First-principles data

compound & space group & system & method & remark & result \\
\hline
Al$_{2}$Sr$_{3}$Ge$_{4}$ & C2/m, no. 12 & CB electrons & r2SCAN + SOC & The undoped crystal's own electrons and holes change the coefficient by 10 μV/K or more up to 10¹⁹ per cm³ at 300 K, up to 10²⁰ at 600 K and up to 10²⁰ at 900 K, and the second set's often at heavier doping and lower temperature too. Those values, of which some even have their sign reversed, hang on the overlap, and on giving electrons and holes the same relaxation time. r2SCAN can close a real gap. HSE06 gives these bands no gap & thermopower at 600 K for a doping level of 1e+18 cm⁻³ -7 μV K⁻¹; thermopower at 600 K for a doping level of 1e+19 cm⁻³ -20 μV K⁻¹; thermopower at 600 K for a doping level of 1e+20 cm⁻³ -89 μV K⁻¹; thermopower at 600 K for a doping level of 1e+21 cm⁻³ -82 μV K⁻¹ \\
RhMoTa$_{2}$ & Fm$\bar{3}$m, no. 225 & - & PBEsol + SOC & - & temperature coefficient of resistivity at 300 K 0.35 % per K; specific electrical resistance at 77 K 6.0 μΩ-cm; 8 nm wire resistivity at 300 K along the best of three axes 45 μΩ-cm; 300 K current-weighted mean free path of conduction electrons 2.9 nm; Drude relaxation time at 300 K 5.5 fs; electronic thermal conductivity κ$_{e}$ at 300 K estimated using the Wiedemann-Franz law 21 W/(m K) \\
LaWN$_{3}$ (lanthanum tungsten nitride) & R3c, no. 161 & CB electrons & r2SCAN + SOC & The undoped crystal's own electrons and holes change the coefficient by 10 μV/K or more up to 10¹⁸ per cm³ at 900 K, and the second set's often at heavier doping and lower temperature too. Those values hang on the gap, and on giving electrons and holes the same relaxation time. r2SCAN usually makes a gap too narrow. HSE06 gives these bands a gap of 1.91 eV & highest power factor normalised by the relaxation time at 300 K 20 ×10¹⁰ W/(m K² s); highest power factor normalised by the relaxation time at 600 K 49 ×10¹⁰ W/(m K² s); highest power factor normalised by the relaxation time at 900 K 72 ×10¹⁰ W/(m K² s) \\
SrY2O4 & Fd-3m & electrons & HSE06 + SOC & - & highest power factor normalised by the relaxation time at 300 K 2.7 ×10¹⁰ W/(m K² s); highest power factor normalised by the relaxation time at 600 K 11 ×10¹⁰ W/(m K² s); highest power factor normalised by the relaxation time at 900 K 25 ×10¹⁰ W/(m K² s) \\